{"formula": "hydroxylated (-111) surface of monoclinic HfO2 with 2.3 terminal and 2.3 bridging OH groups per nm²", "case": "surface O atom (bonded to 3 Hf, and to Hf of the adsorbate; 1.3 Å below the adsorbate-free surface's top heavy atom) beside the adsorbed product of the step O-H* + Hf(OMe)4 → O-Hf(OMe)3* + MeOH, coverage 0.76 × 10¹⁴ cm⁻²", "xc": "PBEsol ΔSCF on r2SCAN+rVV10 geometries", "remark": "its lab check passed, but had no case like this; the product may have lower forms", "core-level O 1s binding energy (from the vacuum level of the adsorbate-free surface, calibrated to one measured line) [eV]": 535.44, "core-level O 1s binding-energy shift (relative to the substrate's own line) [eV]": 0.09}
{"formula": "α-cristobalite SiO2(101) with 4.9 single silanols per nm²", "case": "O atom (bonded to C and Al) of intact adsorbed Al(OiPr)3, coverage 0.61 per nm²", "xc": "PBEsol ΔSCF on r2SCAN+rVV10 geometries", "remark": "its lab check passed, but had no case like this", "core-level O 1s binding energy (from the vacuum level of the adsorbate-free surface, calibrated to one measured line) [eV]": 536.38, "core-level O 1s binding-energy shift (relative to the substrate's own line) [eV]": -1.56}
{"formula": "hydroxylated α-Al2O3 (0001) facet with bridge-bonded OH at a surface concentration of 15.3/nm²", "case": "surface O atom (bonded to H and 2 Al, and to Ti of the adsorbate; donating 2 H bonds to O; 0.1 Å above the adsorbate-free surface's top heavy atom) beside intact adsorbed Ti(OiPr)4, coverage 0.73 × 10¹⁴ cm⁻²", "xc": "HSE06 ΔSCF on r2SCAN+rVV10 geometries", "remark": "its lab check passed, but had no case like this", "core-level O 1s binding energy (from the vacuum level of the adsorbate-free surface, calibrated to one measured line) [eV]": 535.56, "core-level O 1s binding-energy shift (relative to the substrate's own line) [eV]": 1.41}
{"formula": "pristine molybdenum (110) substrate", "case": "O atom (bonded to 3 Mo of the surface) of reacted SOCl2 (split into S (on Mo), O (on Mo) and 2 × Cl (on Mo)), coverage 0.89 × 10¹⁴ cm⁻²", "xc": "r2SCAN ΔSCF on r2SCAN+rVV10 geometries", "remark": "other products may be lower", "core-level O 1s binding energy (from the Fermi level, calibrated to one measured line) [eV]": 530.20}